Calculated properties

Compound  Space group  Case  Functional  Remark  Lowest optical phonon at the zone centre (negative if imaginary) [cm⁻¹]
2H-NbS2  P63/mmc  -  GFN1-xTB (tight binding)  doubtful: it relaxed to a cell whose proportions differ from the given one's by over 8%  -37.16
AlAuZr  P6_3/mmc, no. 194  uniaxially strained by +3% along [11-20], zero transverse strain  PET-OMAD-S (machine-learned potential)  -  -51.72
ZrCa6Se8  Fm-3m, no. 225  (001) biaxial strain, ε∥ = -2.25%, ε⊥ = 0  DFT-PBEsol  -  70.36
Pb2Li2S3  C2/m, no. 12  -  DFT-PBEsol  -  46.89